DFT results

## monoclinic CoIr7Sc4 (C2/m), +1.6% uniaxial strain along [001]
DFT (PBE) results
near-Fermi-level density of states (DOS, window half-width ≈ 0.4 eV): 0.857 states/eV per atom

## Hf3NbSi8 (C222)
DFT (PBEsol) results
near-Fermi-level density of states (DOS, window half-width ≈ 0.4 eV): 0.247 states/eV per atom

## Zr2SiGeTe8 (Pmmm)
r2SCAN meta-GGA results
near-Fermi-level density of states (DOS, window half-width ≈ 0.4 eV): 0.582 states/eV per atom

## orthorhombic MoW2NbS8 (Pmm2), +2% biaxial strain in the (010) plane, other dimensions held
GFN1-xTB (tight binding) results
near-Fermi-level density of states (DOS, window half-width ≈ 0.4 eV): 0.312 states/eV per atom
strain-induced change in total energy: 8.509 meV/atom
avg. in-plane stress (+ = tension): 3.641 GPa

## monoclinic SnVTe4 (P2/m)
PBE+D3(BJ) results
near-Fermi-level density of states (DOS, window half-width ≈ 0.4 eV): 0.651 states/eV per atom
largest single-site spin moment (m_max): 1.119 Bohr magnetons

## MgZn2-type CrBe2, -2.4% biaxial strain in the (10-10) plane
RPBE results
remark: doubtful
near-Fermi-level density of states (DOS, window half-width ≈ 0.4 eV): 0.369 states/eV per atom

## monoclinic Zn5AuAgMg5 (Pm), -1.5% biaxial strain in the (010) plane, other dimensions held
DFT (PBEsol) results
remark: doubtful: the average over energy may be far from the value at the Fermi level itself, and can even change the other way
near-Fermi-level density of states (DOS, window half-width ≈ 0.4 eV): 0.324 states/eV per atom

## hexagonal W3TaC2 (P63/mmc)
r2SCAN meta-GGA results
near-Fermi-level density of states (DOS, window half-width ≈ 0.4 eV): 0.600 states/eV per atom